[r²SCAN] Heusler Co2FeSn(100) surface: WF = 4.3 eV
[r²SCAN] V2MoH (I-4m2), (001) surface: WF = 4.1 eV
[Meep, on r²SCAN] NdDyNi3P3O (P4/nmm), gap: HSE06, wavelength: 193, period: 100, width: 30, height: 150: wire-grid extinction ratio (ER) at λ = 193 nm = 36.1 dB, wire-grid transmission for the passed polarisation at 193 nm = 26 %
[HSE06] BaAl2Si2 (Pnma): calculated band gap = 0.0 eV